First-principles data

CsGe6Nb24Te24 (P4/m, No. 83) by r²SCAN+rVV10 → ΔE_f -0.61 eV/atom
Nb9Ta3Cu13O36 (P1, No. 1), (010) surface by r2SCAN → E_surf 0.67 J m-2
AlTa3C2 MAX phase by r²SCAN+rVV10 → calculated bandgap energy 0.00 eV
ThSc2CsTe2 (P4mm, No. 99) by r2SCAN → D_calc 6.07 g/cc, decomposition energy ΔE_d (compound minus competing phases) 115 meV per atom, cohesive energy (E_coh) 4.09 eV/atom, Fermi-level density of states 0.38 per eV per atom